Computed values

When the reaction In-O + H2O → In-OH + H-O of one molecule with one In-O bond in amorphous InGaZnO₄ network (at one 2.13 Å bond picked for a low transition state, with the attacked In bonded to 5 O, and the leaving O to 1 Ga and 2 In at angles of 94° and 120° to the bond) is calculated with r²SCAN+rVV10 (remark: a learned potential made the glass; the attacked bond doesn't fully break), the change in zero-point energy from the isolated gas molecule and empty glass to the transition state is 0.01 eV.